DFT results

Crystal, System, Method, Remark, Result
clean (0001) surface of ruthenium, "reaction HfCpCl3 → Hf(C5H5)Cl2* + Cl* (HfCpCl3 = trichloro(cyclopentadienyl)hafnium), 1.01 nm² cell, gas at 10 Pa", transition-state theory on rev-vdW-DF2//r2SCAN+rVV10, "this method missed its lab check on sticking probabilities; the adsorbed molecule has a nearly broken bond; the product can fall back, so it assumes a further step that takes 1 s", "log10 of the site-normalised net rate (s⁻¹) at 150 °C, parallel reactions not considered -4.9; log10 of the site-normalised net rate (s⁻¹) at 250 °C, parallel reactions not considered -3.9; log10 of the site-normalised net rate (s⁻¹) at 350 °C, parallel reactions not considered -3.2; log10 of the site-normalised net rate (s⁻¹) at 450 °C, parallel reactions not considered -2.7"
amorphous Al2O3 with 7.2 OH per nm², "reaction O-H* + MoO2Cl2 → O-MoO2Cl* + HCl at a full inhibitor layer of 1-octanethiol (bound by OctSH + OH* → C8H17S* + H2O; 4.5 per nm²), 1.11 nm² cell, gas at 10 Pa", transition-state theory on optB88-vdW//r2SCAN+rVV10, not checked against measurements; an unconfirmed saddle; one patch of a glass that a learned potential made; the separated products may be too high; the slab has a lower form; with estimated vibrations, "log10 of the site-normalised net rate (s⁻¹) at 250 °C, parallel reactions not considered -14.3; log10 of the site-normalised net rate (s⁻¹) at 400 °C, parallel reactions not considered -11.1; log10 of the site-normalised net rate (s⁻¹) at 550 °C, parallel reactions not considered -9.1"
amorphous Si3N4 surface with 4.3 NH2 nm⁻² and 4.3 NH nm⁻², "reaction N-H* + Ru(tmm)(CO)3 → N-Ru(CO)3(tmm·H)* (Ru(tmm)(CO)3 = tricarbonyl(trimethylenemethane)ruthenium) at a full inhibitor layer of dichlorodimethylsilane (bound by SiMe2Cl2 + H* → SiC2H6Cl* + HCl; 2.6 per nm²), 1.16 nm² cell, gas at 10 Pa", transition-state theory on HSE06-D3(BJ)//r2SCAN+rVV10, "not checked against measurements; from a constrained structure, not a true saddle; its edge-sharing tetrahedra may be unusually reactive; one patch of a glass that a learned potential made; the product can fall back, so it assumes a further step that takes 1 s; the slab has a lower form; with estimated vibrations", "log10 of the site-normalised net rate (s⁻¹) at 150 °C, parallel reactions not considered -39.0; log10 of the site-normalised net rate (s⁻¹) at 250 °C, parallel reactions not considered -34.1; log10 of the site-normalised net rate (s⁻¹) at 350 °C, parallel reactions not considered -30.8"
clean (110) surface of tungsten, "reaction SiH2I2 → SiH2I* + I* at a full inhibitor layer of butanethiol (bound by BuSH → C4H9* + S* + ½ H2; 2.7 per nm²), 1.48 nm² cell, gas at 10 Pa", transition-state theory on optB88-vdW//r2SCAN+rVV10, "not checked against measurements; from a constrained structure, not a true saddle; other bonds change too; the inhibitors move aside, over an unknown barrier; the top may be a constrained point on the way into the layer; with estimated vibrations", "log10 of the site-normalised net rate (s⁻¹) at 250 °C, parallel reactions not considered -6.2; log10 of the site-normalised net rate (s⁻¹) at 400 °C, parallel reactions not considered -5.0; log10 of the site-normalised net rate (s⁻¹) at 550 °C, parallel reactions not considered -4.2"
"TiN (100), bare", "reaction Ru(EtCp)2 → C14H17Ru* + H* (by C-H scission, on the surface's metal atoms; Ru(EtCp)2 = bis(ethylcyclopentadienyl)ruthenium) at a full inhibitor layer of butanal (bound by butanal → C4H7O* + ½ H2; 5.6 per nm²), 1.78 nm² cell, gas at 10 Pa", transition-state theory on rev-vdW-DF2//r2SCAN+rVV10, not checked against measurements; a higher saddle may lie on the way; an unconfirmed saddle; assumes that the H is carried off; with estimated vibrations, "log10 of the site-normalised net rate (s⁻¹) at 150 °C, parallel reactions not considered -31.8; log10 of the site-normalised net rate (s⁻¹) at 250 °C, parallel reactions not considered -25.9; log10 of the site-normalised net rate (s⁻¹) at 350 °C, parallel reactions not considered -21.9"
Cu2O(100) with 5.6 bridging OH per nm² (a model of copper's native oxide), "reaction O-H* + HfCp2Cl2 → O-Hf(C5H5)Cl2* + CpH (HfCp2Cl2 = dichlorobis(cyclopentadienyl)hafnium), 1.43 nm² cell, gas at 10 Pa", transition-state theory on HSE06-D3(BJ)//r2SCAN+rVV10, r2SCAN+rVV10 missed its lab check on sticking probabilities; with estimated vibrations, "log10 of the site-normalised net rate (s⁻¹) at 150 °C, parallel reactions not considered -4.0; log10 of the site-normalised net rate (s⁻¹) at 250 °C, parallel reactions not considered -2.3; log10 of the site-normalised net rate (s⁻¹) at 350 °C, parallel reactions not considered -2.2; log10 of the site-normalised net rate (s⁻¹) at 450 °C, parallel reactions not considered -2.1"
Cl/Si(100)-(2×1) at one Cl per dimer atom, "reaction aniline → NHPh* + H* (by N-H scission, opening one of the surface's Si-Si bonds), 1.18 nm² cell, gas at 10 Pa", transition-state theory on optB88-vdW//r2SCAN+rVV10, "r2SCAN+rVV10 missed its lab check on sticking probabilities; the product can fall back, so it assumes a further step that takes 1 s; with estimated vibrations", "log10 of the site-normalised net rate (s⁻¹) at 150 °C, parallel reactions not considered -14.5; log10 of the site-normalised net rate (s⁻¹) at 250 °C, parallel reactions not considered -14.4; log10 of the site-normalised net rate (s⁻¹) at 350 °C, parallel reactions not considered -14.4; log10 of the site-normalised net rate (s⁻¹) at 450 °C, parallel reactions not considered -14.4"
amorphous SiO2 with 4.1 OH/nm², "reaction O-H* + Si(nPr)(OMe)3 → O-Si(nPr)(OMe)2* + MeOH (Si(nPr)(OMe)3 = trimethoxy(propyl)silane), 1.45 nm² cell, gas at 10 Pa", transition-state theory on rev-vdW-DF2//r2SCAN+rVV10, this method missed its lab check on sticking probabilities; one patch of a glass that a learned potential made; the slab has a lower form, "log10 of the site-normalised net rate (s⁻¹) at 150 °C, parallel reactions not considered -4.3; log10 of the site-normalised net rate (s⁻¹) at 250 °C, parallel reactions not considered -4.3; log10 of the site-normalised net rate (s⁻¹) at 350 °C, parallel reactions not considered -4.3; log10 of the site-normalised net rate (s⁻¹) at 450 °C, parallel reactions not considered -4.3"
clean (110) surface of molybdenum, "reaction Mo(NMe2)4 → Mo(NMe2)3* + NMe2* (Mo(NMe2)4 = tetrakis(dimethylamido)molybdenum) at a full inhibitor layer of acetic acid (bound by AcOH → C2H3O* + O* + ½ H2; 3.9 per nm²), less one molecule per cell,, 1.54 nm² cell, gas at 10 Pa", transition-state theory on rev-vdW-DF2//r2SCAN+rVV10, "not checked against measurements; each molecule is taken to wait as the bound ion; its electronic state is in doubt; the adsorbed precursor is ionized, so this holds only at about one per cell; the product can fall back, so it assumes a further step that takes 1 s; with estimated vibrations", "log10 of the site-normalised net rate (s⁻¹) at 150 °C, parallel reactions not considered 0.9; log10 of the site-normalised net rate (s⁻¹) at 250 °C, parallel reactions not considered -1.4; log10 of the site-normalised net rate (s⁻¹) at 350 °C, parallel reactions not considered -3.9"
bare amorphous HfO2, "reaction HfCl4 → HfCl3* + Cl* at a full inhibitor layer of (dimethylamino)trimethylsilane (bound by SiMe3(NMe2) → SiC3H9* + C2H6N*; 0.8 per nm²), 1.19 nm² cell, gas at 10 Pa", transition-state theory on HSE06-D3(BJ)//r2SCAN+rVV10, "not checked against measurements; from a constrained structure, not a true saddle; one patch of a glass that a learned potential made; the product can fall back, so it assumes a further step that takes 1 s; with estimated vibrations", "log10 of the site-normalised net rate (s⁻¹) at 150 °C, parallel reactions not considered 2.8; log10 of the site-normalised net rate (s⁻¹) at 250 °C, parallel reactions not considered 2.3; log10 of the site-normalised net rate (s⁻¹) at 350 °C, parallel reactions not considered 1.9"
OH-terminated a-MoO3 (4.1 OH/nm²) as a model for molybdenum native oxide, "reaction O-H* + Ru(C6H6)(chd) → O-Ru(chd)(C6H6·H)* (Ru(C6H6)(chd) = (benzene)(1,3-cyclohexadiene)ruthenium), 1.46 nm² cell, gas at 10 Pa", transition-state theory on HSE06-D3(BJ)//r2SCAN+rVV10, "r2SCAN+rVV10 missed its lab check on sticking probabilities; a lower path may exist; from a constrained structure, not a true saddle; its electronic state is in doubt; one patch of a glass that a learned potential made; the product can fall back, so it assumes a further step that takes 1 s; with estimated vibrations", "log10 of the site-normalised net rate (s⁻¹) at 150 °C, parallel reactions not considered -15.6; log10 of the site-normalised net rate (s⁻¹) at 250 °C, parallel reactions not considered -10.5; log10 of the site-normalised net rate (s⁻¹) at 350 °C, parallel reactions not considered -8.9; log10 of the site-normalised net rate (s⁻¹) at 450 °C, parallel reactions not considered -8.0"
clean (111) surface of copper, "reaction Hf(NMe2)4 → C8H23HfN4* + H* (by C-H scission; Hf(NMe2)4 = tetrakis(dimethylamido)hafnium) at a full inhibitor layer of 2,2,6,6-tetramethyl-3,5-heptanedione (enol) (bound by Hthd → C11H19O2* + ½ H2; 1.3 per nm²), 1.48 nm² cell, gas at 10 Pa", transition-state theory on optB88-vdW//r2SCAN+rVV10, "not checked against measurements; assumes that the H is carried off; the inhibitors move aside, over an unknown barrier; with estimated vibrations", "log10 of the site-normalised net rate (s⁻¹) at 150 °C, parallel reactions not considered -4.2; log10 of the site-normalised net rate (s⁻¹) at 250 °C, parallel reactions not considered -4.4; log10 of the site-normalised net rate (s⁻¹) at 350 °C, parallel reactions not considered -4.5"
Cl-covered Si0.5Ge0.5(100)-(2×1) in which both atoms of every dimer carry one Cl each, "reaction B2H6 → B2H5* + H*, 1.22 nm² cell, gas at 10 Pa", transition-state theory on r2SCAN+rVV10, "this method missed its lab check on sticking probabilities; a lower path may exist; one random arrangement of the alloy; the product can fall back, so it assumes a further step that takes 1 s; with estimated vibrations", "log10 of the site-normalised net rate (s⁻¹) at 150 °C, parallel reactions not considered -20.1; log10 of the site-normalised net rate (s⁻¹) at 250 °C, parallel reactions not considered -18.1; log10 of the site-normalised net rate (s⁻¹) at 350 °C, parallel reactions not considered -17.1; log10 of the site-normalised net rate (s⁻¹) at 450 °C, parallel reactions not considered -16.4"
"W native oxide, modeled as a-WO3 with 4.1 OH/nm²", "reaction aniline → C6H7N(H)* (in which the surface's O-H bond parts, with what it took from the surface in brackets), 1.46 nm² cell, gas at 10 Pa", transition-state theory on HSE06-D3(BJ)//r2SCAN+rVV10, "r2SCAN+rVV10 missed its lab check on sticking probabilities; no saddle was found; one patch of a glass that a learned potential made; the product can fall back, so it assumes a further step that takes 1 s", "log10 of the site-normalised net rate (s⁻¹) at 150 °C, parallel reactions not considered 0.6; log10 of the site-normalised net rate (s⁻¹) at 250 °C, parallel reactions not considered -2.1; log10 of the site-normalised net rate (s⁻¹) at 350 °C, parallel reactions not considered -4.0; log10 of the site-normalised net rate (s⁻¹) at 450 °C, parallel reactions not considered -5.3"
amorphous TiO2 with 4.1 OH per nm², "reaction O-H* + MoCl5 → O-MoCl4* + HCl at a full inhibitor layer of trimethoxy(propyl)silane (bound by Si(nPr)(OMe)3 + H* → SiC5H13O2* + CH4O; 2.0 per nm²), 1.46 nm² cell, gas at 10 Pa", transition-state theory on rev-vdW-DF2//r2SCAN+rVV10, "not checked against measurements; from a constrained structure, not a true saddle; one patch of a glass that a learned potential made; the separated products may be too high; with estimated vibrations", "log10 of the site-normalised net rate (s⁻¹) at 250 °C, parallel reactions not considered -3.3; log10 of the site-normalised net rate (s⁻¹) at 400 °C, parallel reactions not considered -2.9; log10 of the site-normalised net rate (s⁻¹) at 550 °C, parallel reactions not considered -2.6"